Calculated properties

We ran optB88-vdW//rev-vdW-DF2 on Hf(NH)F4* → Hf(HF)NF3* on Hf/N-terminated HfN(100) (remark: the same calculation in rev-vdW-DF2 missed its lab check; no saddle, and the path may rise further) and found that its proposed-path barrier height above the adsorbed initial state is 3.50 eV.
We ran LAK on r2SCAN geometries on an O atom (bonded to 2 In and 2 Ga at 1.88 to 2.45 Å) in amorphous In-Ga-Zn oxide (In:Ga:Zn = 3:2:1) (defect-free, quenched sample 4) (remark: such values missed their lab check; a learned potential made the glass) and found that its ¹⁷O quadrupolar coupling constant C_Q is 2.48 MHz.
When H_i at the SiO2/GaN interface for both polarities of GaN (1.5 Å into the amorphous SiO2 from interface 1, the Ga face, (0001), of GaN against SiO2, bonded to 1 O at charge +1, bonded to 1 Ga at charge -1) is calculated with HSE06 (remark: one site in one model; a metastable level; the H stays a proton, with its electrons on the stack's own atoms; this method missed its lab check; includes rebonding), the ΔQ between the relaxed geometries of charge states 0 and -1 is 3.9 amu^½ Å.
We ran r²SCAN on an In atom (bonded to 6 O; 3.43 Å from the defect) at interstitial H (charge -1; as a hydroxyl; nearest metals In at 2.6 Å, In at 2.6 Å, In at 2.8 Å, In at 2.9 Å and In at 3.3 Å) in amorphous In-Ga oxide (In:Ga = 2:1) (remark: not checked against measurements; a learned potential made the glass; metals trap two of the electrons, and in HSE06 such forms are almost never as stable as charge +1; without the cell's charged background, about 0.2 eV higher per unit of positive charge; with the core hole its sign may differ) and found that its ΔEB(In 1s, initial state) with respect to the pristine-film In average is -0.38 eV and its initial-state In 1s core-level shift (CLS) from the same atom's binding energy in the pristine structure is -0.10 eV.